DD-PBE0 on HSE06 geometries gives the (Au_Si + C_i) complex in diamond cubic silicon (charge -2, spin 1/2, about Cs symmetry, nucleus: Si with 1 C at 1.82 Å, 3 Si at 2.34 to 2.49 Å and 1 Au at 2.52 Å, 1.82 Å from the atom with the most spin) (remark: another electronic state than HSE06's; the isotropic part lacks core polarization) a ²⁹Si isotropic hyperfine coupling constant of 12.7 MHz and an anisotropic ²⁹Si hyperfine constant b (A∥ = a + 2b) of -0.33 MHz.